Computed values

LAK predicts that ScAl3N4 (scandium aluminum nitride) (Cm, #8) has a hole mass (harmonic mean over directions) of 2.820 m_e.
GFN1-xTB (tight binding) predicts that TiO2(B) (+3.6% strain applied along the [010] axis) (remark: doubtful) has a hole mass (harmonic mean over directions) of 3.875 m_e. In experiments on unstrained TiO2 (anatase, I41/amd), the hole mass is 0.8 m_e (298 K).
PBE predicts that WMoO6 (tungsten molybdenum oxide) (P4/nmm, #129) (at 10 gigapascals) (remark: doubtful: the gap is so narrow that the bands may be inverted) has a hole mass (harmonic mean over directions) of 1.538 m_e.
optB86b-vdW predicts that 1:2 ordered perovskite Ba3MgNb2O9 (at 10 gigapascals) has a hole mass (harmonic mean over directions) of 1.230 m_e.
PBE predicts that cubic perovskite BaTiO3 (remark: doubtful) has a hole mass (harmonic mean over directions) of 1.179 m_e.
rev-vdW-DF2 predicts that h-BN (P63/mmc) (+0.8% uniaxial strain along [11-20]) (remark: doubtful) has a hole mass (harmonic mean over directions) of 0.955 m_e.
PBE predicts that Pb2HfTiO6 (P4/mmm) (remark: doubtful) has a hole mass (harmonic mean over directions) of 0.461 m_e.
PBE predicts that Mg2SSe (P3m1, #156) (at 6 gigapascals) has a hole mass (harmonic mean over directions) of 0.665 m_e.
PBEsol gives In2Ga2AlP5 (indium gallium aluminum phosphide) (R3m, #160) (biaxial ε_∥ = -2.4%, (0001) plane) a hole mass (harmonic mean over directions) of 0.260 m_e, an energy relative to the unstrained cell of 13.77 meV/atom and a mean in-plane stress, positive in tension of -4.197 GPa.
r²SCAN predicts that Al5P3Sb2 (R3m) has a hole mass (harmonic mean over directions) of 0.300 m_e.
PBE gives BaHgO2 (barium mercury oxide) (R-3m, #166) (ε = +2.4% along [1-100], all other strain components zero) (remark: doubtful) a hole mass (harmonic mean over directions) of 1.364 m_e.
GLLB-SC gives BaCaTi2O6 (barium calcium titanium oxide) (P4/mmm, #123) (at 4 gigapascals) (remark: doubtful) a hole mass (harmonic mean over directions) of 1.669 m_e.
r²SCAN predicts that CaAl2HfO6 (P4/mmm) has a hole mass (harmonic mean over directions) of 0.831 m_e.
PBE+D3(BJ) predicts that WMoSSe3 (Cm, #8) (biaxial ε_∥ = -1.6%, (100) plane) has a hole mass (harmonic mean over directions) of 0.965 m_e, an energy relative to the unstrained cell of 7.681 meV/atom and a mean in-plane stress, positive in tension of -4.103 GPa.
PW91 predicts that W3MoO12 (tungsten molybdenum oxide) (I4mm, #107) (biaxial ε_∥ = -1.2%, (001) plane) (remark: doubtful: the gap is so narrow that the bands may be inverted) has a hole mass (harmonic mean over directions) of 1.587 m_e.
PBE+D3(BJ) gives InGa3Se2S2 (P3m1, #156) (at 1 gigapascals) a hole mass (harmonic mean over directions) of 0.274 m_e.
PBEsol gives defect chalcopyrite HgGa2S4 (I-4, #82) (-1% strain applied along the [001] axis) a hole mass (harmonic mean over directions) of 0.375 m_e, an energy relative to the unstrained cell of 0.258 meV/atom and a uniaxial stress, positive in tension of -0.332 GPa.
LDA predicts that GaPO4 (I-4) (remark: doubtful) has a hole mass (harmonic mean over directions) of 3.997 m_e.
PBE+D3(BJ) predicts that SrCa3Zn2As4 (strontium calcium zinc arsenide) (Amm2, #38) (remark: doubtful: the gap is so narrow that the bands may be inverted) has a hole mass (harmonic mean over directions) of 0.360 m_e.
vdW-DF-cx predicts that RbGaH4 (rubidium gallium hydride) (I-4m2, #119) (shear strain of +4.5% between the [001] and [110] directions) has a hole mass (harmonic mean over directions) of 0.989 m_e.
PBE predicts that CdZn2S3 (cadmium zinc sulfide) (P3m1, #156) (biaxial ε_∥ = -1.6%, (0001) plane) has a hole mass (harmonic mean over directions) of 0.501 m_e.
PBEsol predicts that KLaSiS4 (P2_1/m, #11) (biaxial ε_∥ = +1.2%, (001) plane) (remark: doubtful) has a hole mass (harmonic mean over directions) of 0.663 m_e.
PBE gives CdHgZn2Te4 (cadmium mercury zinc telluride) (Cm, #8) (+2% strain applied along the [010] axis) (remark: doubtful: the gap is so narrow that the bands may be inverted) a hole mass (harmonic mean over directions) of 0.090 m_e.
PBEsol predicts that AgBiSeTe (R3m, #160) (biaxial ε_∥ = -1.2%, (11-20) plane) has a hole mass (harmonic mean over directions) of 0.247 m_e, an energy relative to the unstrained cell of 0.954 meV/atom and a mean in-plane stress, positive in tension of -0.327 GPa.
PBEsol predicts that ScGa2AlO6 (R3) has a hole mass (harmonic mean over directions) of 2.028 m_e, a shear modulus (Hill average) of 95.39 GPa, a Young's modulus (Hill average) of 248.4 GPa, an elastic constant C11 of 374.4 GPa and an elastic constant C12 of 176.0 GPa.
PBE predicts that CaAl2ZrO6 (calcium aluminum zirconium oxide) (R32, #155) (fixed CaAl2TiO6 cell) (remark: doubtful) has a hole mass (harmonic mean over directions) of 1.864 m_e.
PBEsol gives PbCaHf2O6 (P4/mmm) (at 3 GPa) (remark: doubtful) a hole mass (harmonic mean over directions) of 0.508 m_e.
r²SCAN gives Pb2ZrSnO6 (lead zirconium tin oxide) (I4/m, #87) a hole mass (harmonic mean over directions) of 0.861 m_e.
PBEsol predicts that Ga4AlBN6 (P3m1, #156) has a hole mass (harmonic mean over directions) of 0.598 m_e.
PBE predicts that Cs2AgGaCl6 (cesium silver gallium chloride) (P-3m1, #164) (remark: doubtful) has a hole mass (harmonic mean over directions) of 4.849 m_e.
PBEsol predicts that ZnSiO3 (Imm2, #44) (biaxial ε_∥ = +2.4%, (100) plane) has a hole mass (harmonic mean over directions) of 0.933 m_e, an energy relative to the unstrained cell of 13.27 meV/atom and a mean in-plane stress, positive in tension of 10.00 GPa.
PBE predicts that Na2CO3 (P63/mmc) (+4.5% biaxial strain in the (0001) plane) (remark: doubtful) has a hole mass (harmonic mean over directions) of 2.416 m_e.